Crystal, Symmetry, Theory, Result
triclinic Ba₈CaO₂₄Sr₃W₄, P1̄, r2SCAN, mean Bader charge on barium atoms 1.60 e; mean Bader charge on strontium atoms 1.59 e; mean Bader charge on calcium atoms 1.58 e; mean Bader charge on tungsten atoms 3.14 e; mean Bader charge on oxygen atoms -1.32 e
Sm2USe5, Pnma, r2SCAN+rVV10, mean Bader charge on samarium atoms 1.87 e; mean Bader charge on uranium atoms 1.97 e; mean Bader charge on selenium atoms -1.14 e